Q: What does DFT-PBE give for AgAu2InI6 (I-4)?
A: The E_form is -0.3 eV atom⁻¹.

Task: estimate the DFT-PBE result for LiCrVCl6 (Pnn2).
Answer: E_form -1.3 eV atom⁻¹

Q: What does DFT-PBE give for Ba3Lu2O5Te (P4/mmm)?
A: The E_form is -2.9 eV atom⁻¹.

Q: What does DFT-r2SCAN give for Na2SrSiO4 (P2_13)?
A: The E_form is -2.6 eV atom⁻¹.

Q: What does DFT-HSE06 give for RaOs2O6 (P-1)?
A: The E_form is -1.4 eV atom⁻¹.

Task: estimate the DFT-PBE result for La3W2N7 (I4/mmm).
Answer: E_form -1.0 eV atom⁻¹

Q: What does DFT-r2SCAN give for Mn2FeZnC (P4/mmm)?
A: The E_form is 0.0 eV atom⁻¹.

Q: What does DFT-r2SCAN give for cubic strontium fluoride (Fm-3m)?
A: The E_form is -4.2 eV atom⁻¹.
In experiments on it, the formation enthalpy is -1233 kJ/mol (cubic).

Task: estimate the DFT-r2SCAN result for CoMnO2(OH)2 (Pm).
Answer: E_form -1.4 eV atom⁻¹

Task: estimate the DFT-PBE result for V2NiP (I-4).
Answer: E_form -0.6 eV atom⁻¹

Q: What does DFT-r2SCAN give for ScNiInAl4 (P4/mmm)?
A: The E_form is -0.4 eV atom⁻¹.

Q: What does DFT-r2SCAN give for ReNiIr (Ama2)?
A: The E_form is -0.2 eV atom⁻¹.

Task: estimate the r2SCAN+rVV10 result for GdCu2 (Imma).
Answer: E_form -0.2 eV atom⁻¹

Task: estimate the DFT-r2SCAN result for K2Si2O5 (Cccm).
Answer: E_form -2.7 eV atom⁻¹
In experiments on K2Si2O5 (phase not stated), the formation enthalpy is -593.5 kcal/mol (298 K, crystalline, from the elements).

Q: What does r2SCAN+U+rVV10 give for FePdCl6 (C2)?
A: The E_form is -0.8 eV atom⁻¹.

Q: What does DFT-r2SCAN give for Li3Ti4O9 (Pm) (spin-unpolarized)?
A: The E_form is -3.0 eV atom⁻¹.

Q: What does DFT-PBE give for Zn2Al3F13 (R-3m)?
A: The E_form is -3.1 eV atom⁻¹.

Task: estimate the DFT-r2SCAN result for CuZn2GaTe4 (Pmn2_1).
Answer: E_form -0.4 eV atom⁻¹

Task: estimate the DFT-PBE result for CuPtO3 (Cmmm).
Answer: E_form -0.4 eV atom⁻¹

Q: What does DFT-HSE06 give for lithium aluminum telluride (Pna2_1)?
A: The E_form is -0.9 eV atom⁻¹.

Q: What does DFT-r2SCAN give for La4SbTe7 (P-4m2)?
A: The E_form is -1.6 eV atom⁻¹.

Task: estimate the DFT-r2SCAN result for Sc3GaC (Cmcm).
Answer: E_form -0.7 eV atom⁻¹

Q: What does DFT-r2SCAN give for Rb2LiAlH6 (P-3m1)?
A: The E_form is -0.4 eV atom⁻¹.

Q: What does DFT-r2SCAN give for Mn3Co6Ge2Te (Immm)?
A: The E_form is -0.2 eV atom⁻¹.

Q: What does r2SCAN+U give for LiMnVO5 (P-6)?
A: The E_form is -2.1 eV atom⁻¹.

Task: estimate the DFT-HSE06 result for FrCuF3 (C2/c).
Answer: E_form -2.2 eV atom⁻¹

Task: estimate the r2SCAN+rVV10 result for chalcopyrite magnesium silicon phosphide (I-42d).
Answer: E_form -0.5 eV atom⁻¹

Task: estimate the DFT-r2SCAN result for Ca2P2Se6 (P21/c).
Answer: E_form -1.1 eV atom⁻¹

Q: What does DFT-r2SCAN give for CdFe2F6 (C2/c)?
A: The E_form is -2.3 eV atom⁻¹.

Q: What does DFT-r2SCAN give for K2BaHf2S6 (C2/m)?
A: The E_form is -1.9 eV atom⁻¹.

Task: estimate the DFT-r2SCAN result for Mg3MoO6 (R3).
Answer: E_form -2.6 eV atom⁻¹

Task: estimate the r2SCAN+rVV10 result for Rb2PdSe4S2 (P4_2/m).
Answer: E_form -0.6 eV atom⁻¹